First-principles data

| formula | space group | method | calculated E_gap [eV] |
|---|---|---|---|
| rhombohedral Mn₄SbSe₈ | R3̄m, no. 166 | HSE06 | 0.00 |
| rhombohedral Cl₆CsIr | R3̄m, no. 166 | r²SCAN+rVV10 | 0.00 |
| Ca6Sn2Ge | P-62m | r2SCAN | 0.06 |
| monoclinic CeK₂O₁₅Si₆ | C2/c, no. 15 | HSE06 | 4.33 |